crystal	space group	case	theory	result
rhombohedral Sn2CGe	R3m	-1% uniaxial strain along [1-100]	LDA	electronic density of states near the Fermi level (within about 0.2 eV) 0.172 states/eV per atom; mean Fermi velocity ⟨vF⟩ 4.397 10⁵ m/s; strain energy Es 0.578 meV/atom; axial stress under uniaxial loading (tensile positive) -0.883 GPa
RhCuAl4	I422	+1.2% uniaxial strain along [001]	PBEsol	unit cell dimension a 5.971 Å; cell parameter along the c axis 5.064 Å; volumetric mass density 5.047 g/cm^3; mean nearest-neighbor separation 2.553 Å; d_min(Al–first shell) 2.563 Å; longest Al–neighbour distance in the first coordination sphere 3.212 Å